crystal  case  method  remark  result
TiN(100) (clean surface)  reaction Mo(cht)(CO)3 → C10H7MoO3* + H* (by C-H scission, on the surface's metal atoms; Mo(cht)(CO)3 = tricarbonyl(cycloheptatriene)molybdenum) at a full inhibitor layer of aniline (bound by aniline → C6H6N* + ½ H2; 4.5 per nm²), 1.78 nm² periodic slab model  optB88-vdW//r2SCAN+rVV10  not checked against measurements; from a constrained structure, not a true saddle; other bonds change too  transition-state energy (relative to the separated reactants) 4.09 eV; activation barrier (from the adsorbed state) 4.73 eV; shift of the transition-state energy by the inhibitor (inhibited less uninhibited surface, each at its best site) 4.54 eV
adsorbate-free amorphous HfO2  reaction [C4H9S]* + Ru(tmm)(CO)3 → [C4H9S]Ru(tmm)(CO)2* + CO (Ru(tmm)(CO)3 = tricarbonyl(trimethylenemethane)ruthenium) at a full inhibitor layer of butanethiol (bound by BuSH → C4H9S* + H*; 0.8 per nm²), 1.19 nm² periodic slab model  r2SCAN+rVV10  an unconfirmed saddle; one patch of a glass that a learned potential made  reacting Ru-S distance at the transition state 3.27 Å; reacting Ru-C distance at the transition state 2.72 Å